Simulation summary

defect chalcopyrite CdIn2Te4 (space group I-4) by a model fitted to full electron-phonon transport (PBEsol, on bands fitted to HSE06's, with spin-orbit coupling) (remark: not converged) → maximum p-type power factor 9 μW/(cm K²)